Simulation summary

Calculations on the N-decorated V_O near the interface of amorphous Al<sub>2</sub>O<sub>3</sub> on ZnO(11-20) (0.5 Å deep in a-Al<sub>2</sub>O<sub>3</sub>, measured from interface 1) with HISS (remark: one site in one model; a lower structure may be missing; not checked against measurements) yield a binding energy with respect to free atomic nitrogen for a Fermi level at the ZnO conduction-band edge (positive means favourable) of 5.31 eV.
Calculations on an O vacancy with added N near the interface of amorphous HfO2 on amorphous In3GaZn2O8 (0.1 Å into the amorphous HfO2 from interface 1) with HISS (remark: one site in one model; a lower state of another sort isn't counted; a lower structure may be missing; includes a wider rearrangement of the stack; not checked against measurements) yield a N binding energy with E<sub>F</sub> at the valence band edge of a-In<sub>3</sub>GaZn<sub>2</sub>O<sub>8</sub> (free-atom reference, positive = bound) of 7.46 eV.